First-principles data

Formula & System & Method & Remark & ΔE_seg from a substitutional site in bulk IrAl (negative = attractive) [eV] \\
\hline
Co substituting for Ir at the Σ3 (111)[1-10] symmetric tilt grain boundary in IrAl with the CsCl structure & solute at the most compressed Ir site of the GB, 1 atom per 0.62 nm² & DFT (r2SCAN) & not checked against measurements & 0.65 \\